DFT results

Task: estimate the PET-MAD-S 1.6+D3(BJ) (machine-learned potential) result for S2 Se2 Sr1 Y2 in P2/m, #10 (1/1 superlattice).
Answer: elastic Debye temperature 298.1 K

Q: What does SevenNet-l3i5 (machine-learned potential) give for Au1 Ca1 Zn1 in Pnma, #62?
A: The elastic Debye temperature is 158.3 K.